Calculated properties

Crystal	Symmetry	Method	Lowest zone-center optical phonon frequency (negative if imaginary) [cm⁻¹]	Average ε_∞	Long-wavelength refractive index n_∞ averaged over polarisation directions
RbCsI2O6	Pm	DFT-PBEsol	44.83	3.793	1.948